MACE-MPA-0 (machine-learned potential) run on Ti₈Ge₄AlSnPb₂ (C2/m, #12) finished: bulk modulus = 88 GPa
HSE06+D3(BJ) run on ordered ScSbSe₁.₅Te₁.₅ (Cm, #8), isolated sheet, thickness 1 layer finished: calculated band gap Eg = 1.24 eV
PBEsol run on Sr₃MnFeO₇ (I4mm, #107), N_O (next to 1 Fe and 1 Mn), sublattice concentration 1/28 finished: density of states N(E) averaged over approximately EF ± 0.4 eV = 0.220 states/eV per atom, degree of spin polarisation around EF = 9.58 %, largest atomic spin magnetic moment = 2.750 Bohr magnetons
PET-OMAD-S (machine-learned potential) run on Zr₃NbGa₂C₂ (P3m1, #156), (112̄0) slab, 4.9 Å slab finished: surface energy = 2.22 J/m^2
r2SCAN run on Sc5Pd4Al, (101) film, about 10 Å thick ({510} on the underlying cubic axes), with Rh for the outermost Pd finished: density of states N(E) averaged over approximately EF ± 0.2 eV = 0.716 states/eV per atom
r2SCAN run on Pb₄CdSeSTe₃ (Cm, #8) finished: calculated band gap Eg = 0.70 eV
SevenNet-0+D3(BJ) (machine-learned potential) run on HfP₂O₆Cl₂ (P3̄m1, #164) finished: bulk modulus = 37 GPa
HSE06+D3(BJ) run on Ga2SeS (Cm) finished: formation energy = -0.75 eV per atom
HISS run on FeSi₂ (P4/mmm, #123), (110) slab, 9.5 Å slab finished: density of states N(E) averaged over approximately EF ± 0.2 eV = 0.247 states/eV per atom
WC run on MnFe3Te4 (P-43m) (remark: not the ground state) finished: density of states N(E) averaged over approximately EF ± 0.4 eV = 1.173 states/eV per atom, degree of spin polarisation around EF = -33.94 %, largest atomic spin magnetic moment = 2.299 Bohr magnetons
PBEsol run on Cu₂PdSiTe₄ (I4̄2m, #121), neutral v_Si, 32-atom host supercell, chemical potentials taken from the elemental phases finished: E_f = 1.25 eV
PBEsol run on BaCaZn (P4/mmm, #123) finished: density of states N(E) averaged over approximately EF ± 0.4 eV = 0.910 states/eV per atom, Hill shear modulus = 13.59 GPa, Young's modulus (Voigt–Reuss–Hill average) = 33.37 GPa, elastic constant C11 = 43.07 GPa, elastic constant C12 = 9.12 GPa, elastic constant C13 = 12.93 GPa
rev-vdW-DF2 run on TaNbWAl9 (Fmm2), neutral Ta-on-Al antisite (next to 8 Al, 1 Nb, 1 Ta and 2 W), 36-atom cell, from the pure elements (remark: doubtful: it includes the strain energy of another functional's geometry) finished: E_f = 0.76 eV
r2SCAN run on ScCoNiGa (F4̄3m, #216), neutral Sc_Co, 32-atom supercell finished: density of states N(E) averaged over approximately EF ± 0.4 eV = 0.341 states/eV per atom, degree of spin polarisation around EF = 55.16 %, total spin moment per cell = 8.427 Bohr magnetons, largest atomic spin magnetic moment = 1.323 Bohr magnetons
HSE06 run on RuGaF6 (R-3), neutral Cu interstitial, 32-atom cell, from the pure elements (remark: doubtful: it includes the strain energy of another functional's geometry) finished: E_f = 2.57 eV
rVV10 run on InSbSe₃ (Cmc2₁, #36) (remark: doubtful: the gap is so narrow that the bands may be inverted) finished: mh* (harmonic average over directions) = 0.490 m_0